DFT results

DFT (PBEsol) predicts that a neutral niobium vacancy in NbRb$_2$SeCl$_5$ [#107] (36 atoms per supercell) has a net magnetic moment of the simulation cell (spin only) of 0.999 Bohr magnetons and a largest on-site spin moment of 0.358 Bohr magnetons.

HSE06 hybrid DFT gives the (100) facet of orthorhombic GaLuO$_3$ (5.5-Å-thick slab) an EA of 2.77 eV.

r2SCAN meta-GGA predicts that a neutral silicon-on-nickel antisite (next to 3 Ge and 3 Ni) in Ni$_4$Sr$_2$GeSi [#164] (32-atom supercell, referenced to the pure elements) has a formation enthalpy of 0.08 eV.

r2SCAN meta-GGA predicts that a chlorine dopant on a sulfur site (next to 1 Cu and 2 Pt) in lisiguangite (BiPtCuS$_3$) (substituted fraction x = 1/24) has a computed largest energy gap near the Fermi level of 0.583 eV and a computed HOMO-LUMO energy gap ΔE$_{HL}$ of 0.000 eV.

r²SCAN+D3(BJ)+SOC gives an atomically thin sheet of PtSe$_4$ [#14] (2 ML) a D(E) averaged from about 0.2 eV below to about 0.2 eV above E$_F$ of 0.287 states/eV per atom.

r²SCAN+D3(BJ) predicts that a neutral sulfur vacancy in mercurous sulfate [#13] (28-atom supercell, referenced to the pure elements) (remark: doubtful) has a formation enthalpy of 9.10 eV.

rVV10 predicts that a neutral molybdenum-on-selenium antisite (site 9 of 10) in VMoTa$_3$Se$_{10}$ [#160] (45 atoms per supercell) has a D(E) averaged from about 0.4 eV below to about 0.4 eV above E$_F$ of 0.484 states/eV per atom, a degree of spin polarisation around E$_F$ of -6.89 %, a net magnetic moment of the simulation cell (spin only) of 2.916 Bohr magnetons and a largest on-site spin moment of 0.957 Bohr magnetons.

DFT (PBEsol) gives the (010) facet of Cr$_5$V [#65] (12.0-Å-thick slab) a computed E$_{gap}$ of 0.00 eV.

r2SCAN meta-GGA predicts that neutral interstitial cadmium in Cd$_5$MgS$_6$ [#146] (24-atom supercell, referenced to the pure elements) has a formation enthalpy of 2.48 eV.

DFT (PBEsol) gives CrVGe$_2$O$_8$ [#44] a magnetization M of 0.25 μ_B/atom.

r²SCAN+SOC predicts that a silicon dopant on an arsenic site (next to 2 Bi and 4 Sb) in BiSbAs$_2$ [#6] (substituted fraction x = 1/16) has a D(E) averaged from about 0.4 eV below to about 0.4 eV above E$_F$ of 0.175 states/eV per atom.

DFT (PBEsol) predicts that the (100) surface of SrScSb [P4/nmm] (11.3 Å film) has a work function of 3.29 eV.